RPBE predicts that a single Sn adatom at a triangular-microfacet step edge (B step) on the (111) face of Cu (remark: the same calculation in r2SCAN+rVV10 missed its lab check on metal adatoms) has an energy change on adsorbing a free atom at the step's foot (negative if bound) of -3.460 eV. DFT (PBEsol) predicts that a single niobium adatom at an A-type step, with its square microfacet, on Ru(0001) (remark: the same calculation in r2SCAN+rVV10 missed its lab check on metal adatoms) has an energy change on adsorbing a free atom at the step's foot (negative if bound) of -8.586 eV.